Simulation summary

crystal; functional; E_b [meV/Å^2]; van der Waals gap [Å]; interface dipole (ID) [eV]
WSTe on MoSeTe; r2SCAN+rVV10; 17.8; 3.97; -0.0308